Computed values

Formula, Symmetry, Case, Functional, Remark, Quadrupole coupling eQVzz/h of ¹⁷O [MHz], Net spin on the atom (in its Voronoi cell) [electrons]
α-Al2O3, R-3c, "C on Al's site next to Mg on Al's site, charge +3, spin 3/2, about C1 symmetry, nucleus: O with 4 Al at 1.88 to 2.07 Å, 4.59 Å from the atom with the most spin", r²SCAN on HSE06 geometries, the ground state is unsure, -2.61, 0.253
ordered Hf0.5Zr0.5O2, No. 7, "La incorporated on the Hf sublattice next to Al incorporated on the Zr sublattice (LaHf–AlZr), polar orthorhombic phase, Hf and Zr in alternate (001) planes, charge -1, spin 1/2, about C1 symmetry, nucleus: O with 1 Al at 1.88 Å, 1 Hf at 2.11 Å, 1 O at 2.11 Å and 1 La at 2.49 Å, with the most spin", r²SCAN on HSE06 geometries, this charge is never the stable one, -6.98, 0.466
monoclinic hafnium dioxide, No. 14, "N in an interstitial position next to Ti incorporated on the Hf sublattice (N_i–Ti_Hf), charge +2, spin 1/2, about C1 symmetry, nucleus: O with 4 Hf at 2.08 to 2.26 Å, 2.46 Å from the atom with the most spin", r²SCAN on HSE06 geometries, -, -1.12, 0.016
m-zirconium oxide, -, "C incorporated on the O sublattice next to Al incorporated on the Zr sublattice (CO–AlZr), charge +2, spin 1/2, on the O site with 3 Zr at a mean 2.09 Å, about C1 symmetry, nucleus: O with 1 C at 1.34 Å and 2 Zr at 2.10 to 2.36 Å, 1.34 Å from the atom with the most spin", r²SCAN on HSE06 geometries, -, -6.85, 0.105